{"formula": "K4NaCuO2Se", "sg": "P4/mmm", "xc": "r2SCAN+rVV10 shifted to the HSE06 gap", "refractive index at long wavelengths": 1.76, "electronic permittivity": 3.10, "refractive index at 589 nm": 1.83, "birefringence at long wavelengths": 0.024, "birefringence at 589 nm": 0.033, "onset of direct absorption at 1 per μm [eV]": 3.15}
{"formula": "Sc6RhAg", "sg": "I4/mmm, No. 139", "xc": "r2SCAN meta-GGA", "largest spin moment within a sphere [μB]": 0.71}